ScRh₂In intermetallic (Fm-3m, cubic) was studied in DFT-r2SCAN, where its decomposition energy ΔEd (compound minus competing phases) equals -45 meV/atom and its electronic DOS g(EF) equals 0.16 per eV per atom.